Calculated properties

- gaseous TiH3Cl, name: chlorotrihydridotitanium: ωB97M-V//ωB97X-D3(BJ) Ti 3d share of the extra electron's orbital in the relaxed anion 91 %, share of the extra electron's orbital in the relaxed anion that lies outside the free atoms' occupied shells 6 %, root-mean-square radius of the extra electron's orbital in the relaxed anion 1.1 Å
- hydroxylated m-HfO2(-111) slab with 2.3 singly coordinated and 2.3 bridge-bonded OH groups per nm² of surface, surface Hf atom (bonded to 6 O, and to F of the adsorbate; 1.6 Å below the adsorbate-free surface's top heavy atom; one of 2 alike) beside intact adsorbed SiF4, coverage = 0.76/nm2: r2SCAN on r2SCAN+rVV10 geometries Bader charge of Hf (ground state) 2.69 e, Bader charge of Hf (with the core hole, counting its charge) 2.85 e
- atomic H on F-precovered Rh(111) (13.9 F/nm²), 1.01 nm² of surface per periodic cell: rev-vdW-DF2 (remark: an adsorbed atom has sunk below the surface) shortest bond from adsorbate H to surface Rh 1.85 Å
- HfZrO4 in Pc, Al on Hf's site next to F on O's site, polar orthorhombic phase, Hf and Zr in alternate (001) planes, charge 0, on the O site with 2 Hf at 2.04 to 2.13 Å and 1 Zr at 2.17 Å: DFT-r2SCAN (remark: such values missed their lab check) initial-state O 1s binding-energy shift from the perfect crystal (one atom 2.0 Å from the defect's centre) -0.16 eV, initial-state O 1s binding-energy shift from the perfect crystal (one atom 2.2 Å from the defect's centre) -0.19 eV, initial-state O 1s binding-energy shift from the perfect crystal (one atom 2.3 Å from the defect's centre) -0.24 eV, initial-state O 1s binding-energy shift from the perfect crystal (one atom 2.5 Å from the defect's centre) -0.30 eV, initial-state O 1s binding-energy shift from the perfect crystal (one atom 2.7 Å from the defect's centre) -0.57 eV, initial-state O 1s binding-energy shift from the perfect crystal (one atom 2.9 Å from the defect's centre, the lower in value of 2 sorts there) -0.06 eV
- the reaction CH3CHCHCCH* → CH3CCHCCH* + H* on Al/Ir-terminated IrAl(110): harmonic transition-state theory on RPBE//rev-vdW-DF2 log10 of the forward rate constant in s⁻¹ (200 °C) 6.6, log10 of the forward rate constant in s⁻¹ (300 °C) 7.8, log10 of the forward rate constant in s⁻¹ (400 °C) 8.7, log10 of the backward rate constant in s⁻¹ (300 °C, per site at unit coverages) 4.6, log10 of the reaction probability per collision from the gas (300 °C) 0.0
- the gas-phase dissociation GeH2(SMe2)⁺ → GeH(SMe2) + H⁺: ωB97M-V//ωB97X-D3(BJ) (remark: not checked against measurements) dissociation energy at 0 K 9.19 eV
- Langmuir–Hinshelwood step RhCl(CO)2(a) + Al(a) → Rh(CO)2(a) + AlCl(a) on the Al/Rh-terminated (110) face of RhAl: optB88-vdW//rev-vdW-DF2 (remark: the same calculation in rev-vdW-DF2 missed its lab check; close to its periodic image, so may depend on the cell's size) activation barrier from the separately adsorbed reactants 0.26 eV
- cubic Y2O3 in Ia-3, Zr on Y's site, on the 8a site with 6 O neighbours at a mean 2.28 Å, with the pure elements as reservoirs: r2SCAN with HSE06 band edges (remark: not checked against measurements) formation energy with Fermi level in mid gap -0.35 eV, most stable charge with Fermi level in mid gap 1 e
- O in place of one Si atom 5.4 Å below the Si-terminated C49-TiSi2(021) surface, axes a < c < b: BEEF-vdW on rescaled rev-vdW-DF2 geometries (remark: the same calculation in rev-vdW-DF2 missed its lab check on pure metals; the real surface would probably be partly covered by its own adatoms) substitution energy (O taken from gaseous H2O minus H2, Si returned to solid Si) 1.72 eV
- bare NiAl(110) surface, surface Al atom (bonded to 6 Ni and 2 Al, and to N of the adsorbate; 0.4 Å above the adsorbate-free surface's top heavy atom) beside intact adsorbed Sn(NMe2)4, coverage = 1.08/nm2: RPBE ΔSCF on r2SCAN+rVV10 geometries (remark: its lab check passed, but had no case like this; partly dissociated, with a bond stretched by over 18%; its calibration, in a metal, may not carry over) core-level Al 2p3/2 binding energy (from the Fermi level, calibrated to one measured line) 72.72 eV
- gaseous BBr2I, name: dibromoiodoborane: ωB97X-D3(BJ) Hirshfeld charge on the B atom 0.06 e, Hirshfeld charge on each Br atom -0.03 e, Hirshfeld charge on the I atom -0.01 e
- free-standing (0001) film of 4 cation layers cut from hexagonal (P-3m1) La2O3, hkl for a 3.9 × 3.9 × 6.1 Å cell, 2×2 in-plane cell, +7 H2O per face per 53 Å²: LDA on r2SCAN+rVV10 geometries (remark: not checked against measurements; the film left that phase as it relaxed, and what it became depends on the search; the phase may yet survive in DFT) excess energy per surface area (mean of both faces, relative to the crystal and free H2O at 0 K) -2.067 J/m², energy relative to the bulk hexagonal (P-3m1) phase and free H2O at 0 K -861.6 meV per cation